Calculated properties

crystal	system	theory	remark	log10 of the uptake rate ratio of Cu(111) to SiO2 at 150 °C
bare Cu(111) versus amorphous SiO2 with 4.1 OH per nm²	initial uptake of HfCl4 after the inhibitor CF3COOH (100 Pa; a layer with a one-molecule gap in each cell wherever it stays), precursor at 10 Pa	transition-state theory on r2SCAN+rVV10 (no better than guessing on published processes)	this method missed its lab check on sticking probabilities; first steps on ideal surfaces, not a film's selectivity; one patch of a glass that a learned potential made; the slab has a lower form; this approach missed its lab check on selectivity; uptake on Cu(111) is rough	-0.1